Computed values

Formula	Space group	Case	Theory	Remark	Result
(001) Ba3GeO surface	I4/mcm	top layer a half-occupied layer of Ba2O, then BaGe, from the bulk band edges	r²SCAN+rVV10	-	ionization energy 2.16 eV
monoclinic HfO2	P21/c	C on O's site next to interstitial F	r2SCAN	C_O–F_i(+5) can rearrange into a lower defect; C_O–F_i(+5) may not be converged; C_O–F_i can rearrange into a lower defect; the host may rearrange around C_O(+6); C_O(+6) may not be converged; F_i can rearrange into a lower defect	association energy (C_O^{••••••} + F_i′ → (C_O-F_i)^{•••••}, positive if bound) 1.45 eV
Ba3Al4O9	P-1	point defect La_Ba, Wyckoff position 2i (0.18, 0.56, 0.15)	r²SCAN with HSE06 band edges	further charges may be stable	no. of unpaired electrons for defect charge +1 0.00; no. of unpaired electrons for defect charge 0 1
CaV0.75Al1.25O4	Pnma	random alloy	r²SCAN+U	-	E_form -3.15 eV per atom